- gas-phase reaction Ru(cyclo[CHCHCHCHN])(EtCp) + Si(OH)(NH2)3 → Ru(OSi(NH2)3)(EtCp) + cyclo[CHCHCHCHNH], second reactant: a molecular model of a silanol on nitride; surface modeled: silicon nitride: PBE0-D3(BJ)//ωB97X-D3(BJ) (remark: not checked against measurements; the new group bends back onto the metal, which a surface may not allow) ΔH of reaction at 298 K 98.1 kJ mol⁻¹
- titanium disilicide (space group Fddd, No. 70), titanium atoms randomly occupying silicon lattice sites, 18% of Si sites, equivalent to 11.9 per 100 total lattice sites: PBEsol (remark: a cell changed shape, which a film might not allow) N(EF) 0.64 states/(eV atom)